Computed values

[rev-vdW-DF2] Sn2OH2 (space group #12), biaxially strained by +1.5% in the (010) plane, cell otherwise fixed: mean electron effective mass = 0.71 m_e
[DFT (PBEsol)] zirconium carbosulfide MAX phase, biaxial ε∥ = +1.2%, (11-20) plane: density of states within about 0.2 eV of the Fermi level = 0.197 states/eV per atom, energy relative to the unstrained cell = 4.852 meV/atom, mean in-plane stress, positive in tension = 4.346 GPa
[DFT-LDA] rock-salt ZnTe (space group Fm-3m): bulk modulus = 69 GPa; vs measured: ZnTe (cubic ZnS type, F-43m): bulk modulus = 51 GPa (mean cation polyhedral modulus, equals crystal's by symmetry)
[DFT-LDA] HfZr4CN4 (space group Imm2): calculated band gap = 0.00 eV